Computed values

Compound & Space group & Functional & Remark & Magnetic moment [μB/atom] \\
\hline
Na$_2$CdSiS$_4$ & I$\bar{4}$ & HSEsol & - & 0.00 \\
AgBiS2 & Fd-3m & DFT (PBEsol) & - & 0.00 \\
Fe$_7$Ti$_9$O$_{24}$ & P1 & r2SCAN+U+rVV10 & the magnetic order is undecided & 0.00 \\
HfSiPS2 & P-3m1 & r2SCAN+rVV10 & - & 0.00 \\
NiIBr & I4/m & r2SCAN+rVV10 & - & 0.00 \\
HfTa$_2$B$_6$ & P6/mmm & DFT (r2SCAN) & - & 0.00 \\
AgFeCl$_6$ & R3 & r2SCAN+U+rVV10 & - & 0.00 \\
Zr$_2$AlB$_3$ & P$\bar{3}$m1 & DFT (r2SCAN) & - & 0.00 \\
MgPt & Pm$\bar{3}$m & DFT (r2SCAN) & - & 0.00 \\
LuSCl & Pmmn & DFT (r2SCAN) & - & 0.00 \\
Rb$_2$PaWO$_6$ & I4/mmm & r2SCAN+U & - & 0.00 \\
SbOF & P2$_1$/m & r2SCAN+rVV10 & - & 0.00 \\
AlVO$_4$ & P$\bar{1}$ & DFT (r2SCAN) & - & 0.00 \\
Cs$_2$Ag$_2$ZnP$_2$ & C2/m & hybrid DFT (HSE06) & - & 0.00 \\
Sb$_2$C$_6$AsF$_9$ & Pm & DFT (r2SCAN) & - & 0.00 \\
InCrBr3 & P21/c & r2SCAN+rVV10 & - & 0.00 \\
Ba2NiSbO6 & R-3m & DFT (r2SCAN) & - & 0.00 \\
EuAlSi & P6$_3$/mmc & DFT (r2SCAN) & - & 0.00 \\
AlZrTaO$_6$ & Fdd2 & DFT (PBE) & - & 0.00 \\
SrBeGeO$_4$ & Cc & DFT (r2SCAN) & - & 0.00 \\
Pb(OH)I & C2/m & DFT (r2SCAN) & - & 0.00 \\
VO$_2$ & Pbca & hybrid DFT (HSE06) & - & 0.33 \\
ScNiInAl$_4$ & P4/mmm & DFT (r2SCAN) & - & 0.00 \\
V3WB4 & Pmm2 & DFT (PBE) & - & 0.00 \\